Simulation summary

1. C$_4$NiY$_3$ (Immm, #71): r²SCAN, for the best-conducting or the mean polarisation energy of the lowest plasmon for the best-conducting or the mean polarisation 16.26 eV
2. CaMg3In4 (P4/mmm), wavelength: 633, thickness: 10: PBEsol, for the best-conducting or the mean polarisation energy of the lowest plasmon for the best-conducting or the mean polarisation 11.14 eV
3. O$_2$Tl$_5$ (R3m, #160): r²SCAN, for the best-conducting or the mean polarisation energy of the lowest plasmon for the best-conducting or the mean polarisation 10.91 eV
4. KS$_4$Ta$_2$ (P2/m, #10): r²SCAN+rVV10, for the best-conducting or the mean polarisation energy of the lowest plasmon for the best-conducting or the mean polarisation 2.52 eV
5. Lu3Pd2CuAl3 (P-62m): r²SCAN, for the best-conducting or the mean polarisation energy of the lowest plasmon for the best-conducting or the mean polarisation 15.01 eV
6. BaMg$_4$P (Cmcm, #63): r²SCAN, for the best-conducting or the mean polarisation energy of the lowest plasmon for the best-conducting or the mean polarisation 11.43 eV
7. CaInSn$_2$ (P4/mmm, #123), wavelength: 633, thickness: 10: PBE, for the best-conducting or the mean polarisation energy of the lowest plasmon for the best-conducting or the mean polarisation 12.26 eV
8. Mg$_8$PtSr (P4/m, #83): r²SCAN, for the best-conducting or the mean polarisation energy of the lowest plasmon for the best-conducting or the mean polarisation 10.97 eV
9. SrMg2Au (Cmcm): r²SCAN, for the best-conducting or the mean polarisation energy of the lowest plasmon for the best-conducting or the mean polarisation 8.71 eV
10. BaZn (Pm$\bar{3}$m, #221): r²SCAN, for the best-conducting or the mean polarisation energy of the lowest plasmon for the best-conducting or the mean polarisation 3.50 eV
11. Si$_2$Zr$_3$ (P4/mbm, #127), wavelength: 633, thickness: 10: PBEsol, for the best-conducting or the mean polarisation energy of the lowest plasmon for the best-conducting or the mean polarisation 17.37 eV
12. LiSn (Pm-3m): r²SCAN+rVV10, for the best-conducting or the mean polarisation energy of the lowest plasmon for the best-conducting or the mean polarisation 13.82 eV
13. DyPd2In (Fm-3m), wavelength: 633, thickness: 10: PBEsol, for the best-conducting or the mean polarisation (remark: above a zero of ε1 at 2.36 eV that is too damped to count) energy of the lowest plasmon for the best-conducting or the mean polarisation 11.64 eV
14. HfRuP (Pnma): r²SCAN, for the best-conducting or the mean polarisation (remark: above a zero of ε1 at 0.87 eV that is too damped to count) energy of the lowest plasmon for the best-conducting or the mean polarisation 22.13 eV
15. Br$_4$Lu$_3$S$_2$Sc (P3m1, #156): r²SCAN+rVV10, for the best-conducting or the mean polarisation energy of the lowest plasmon for the best-conducting or the mean polarisation 19.46 eV
16. CLu$_2$Tl (P6$_3$/mmc, #194): r²SCAN, for the best-conducting or the mean polarisation (remark: above a zero of ε1 at 1.31 eV that is too damped to count) energy of the lowest plasmon for the best-conducting or the mean polarisation 7.48 eV
17. PtSrZn (Pnma, #62): r²SCAN, for the best-conducting or the mean polarisation energy of the lowest plasmon for the best-conducting or the mean polarisation 6.85 eV
18. C$_5$Ta$_2$Zr$_3$ (R$\bar{3}$m, #166): r²SCAN, for the best-conducting or the mean polarisation energy of the lowest plasmon for the best-conducting or the mean polarisation 17.61 eV
19. Ga$_2$Ta$_3$ (P4/mbm, #127): r²SCAN+rVV10, for the best-conducting or the mean polarisation energy of the lowest plasmon for the best-conducting or the mean polarisation 20.06 eV
20. InNbS$_2$ (P$\bar{6}$m2, #187): r²SCAN, for the best-conducting or the mean polarisation energy of the lowest plasmon for the best-conducting or the mean polarisation 19.45 eV
21. In$_3$LiPd$_4$ (Im$\bar{3}$m, #229): r²SCAN, for the best-conducting or the mean polarisation (remark: above a zero of ε1 at 2.49 eV that is too damped to count) energy of the lowest plasmon for the best-conducting or the mean polarisation 11.65 eV
22. Au$_4$Ca$_5$Te$_3$ (P$\bar{3}$m1, #164): r²SCAN+rVV10, for the best-conducting or the mean polarisation energy of the lowest plasmon for the best-conducting or the mean polarisation 1.24 eV
23. H$_4$O$_2$Y$_3$ (I4/mmm, #139), wavelength: 633, thickness: 10: PBE, for the best-conducting or the mean polarisation energy of the lowest plasmon for the best-conducting or the mean polarisation 1.75 eV, photon energy at which transitions between bands give an ε2 of 1 for the best-conducting or the mean polarisation 0.38 eV
24. P$_3$SZr$_2$ (P4mm, #99), wavelength: 633, thickness: 10: r²SCAN+rVV10, for the best-conducting or the mean polarisation (remark: above a zero of ε1 at 1.19 eV that is too damped to count) energy of the lowest plasmon for the best-conducting or the mean polarisation 20.05 eV